At the SOGGA11 level, TiSOCl6 (space group P-1) (-1% biaxial strain in the (001) plane) shows a harmonic mean of the directional hole effective masses of 2.979 mₑ.
At the LAK level, Hf2TeSe6 (space group P-31m) (remark: doubtful) shows a harmonic mean of the directional hole effective masses of 0.656 mₑ.
At the DFT-LDA level, CdK₂GeSe₄ (space group I4̄, tetragonal) shows a harmonic mean of the directional hole effective masses of 0.528 mₑ.
At the r2SCAN meta-GGA level, Al₂Ga₄P₃As₃ (space group Pm, monoclinic) (+3.6% axial strain along [100] at fixed cross-section) shows a harmonic mean of the directional hole effective masses of 0.197 mₑ, an elastic strain energy of 12.86 meV per atom and an axial stress under uniaxial loading (tensile positive) of 5.264 GPa.